{"formula": "SnBiO2Cl", "sg": "I4mm", "xc": "DFT-HSE06", "calculated band gap [eV]": 2.42}
{"formula": "trigonal silver dicyanamide (AgC2N3)", "case": "+3% uniaxial strain parallel to [1-100]", "xc": "DFT-r2SCAN", "energy relative to the unstrained cell [meV/atom]": 0.380, "uniaxial stress, positive in tension [GPa]": 0.263}